At the DFT (r2SCAN) level, NiIrO₄ [Cmmm, orthorhombic] shows a mean Ni spin moment together with the spin it induces in its surroundings of 1.68 μB and a mean Ir spin moment together with the spin it induces in its surroundings of 0.52 μB.